First-principles data

We ran r2SCAN-L on NbSn2Se3S3 in Cm (remark: doubtful: it includes the strain energy of another functional's geometry) and found that its energy of mixing from NbSn2S6 and NbSn2Se6 in the C2/m structure is -9.748 meV/atom.

When NbSn2Se5S in Cm is calculated with PET-OMAD-S (machine-learned potential) (remark: doubtful: it includes the strain energy of another functional's geometry), the energy of mixing from NbSn2S6 and NbSn2Se6 in the C2/m structure is -3.846 meV/atom.